Calculated properties

Formula	Case	Method	Remark	+2/+1 trap level above the valence band edge of 4H-SiC [eV]
an O vacancy near the interface of SiO2 on the polar faces of 4H-SiC	0.9 Å into the amorphous SiO2 from interface 1, the Si face, (0001), of 4H-SiC against SiO2	r2SCAN meta-GGA	one site in one model; a metastable level in HSE06; the same calculation in HSE06 missed its lab check	0.31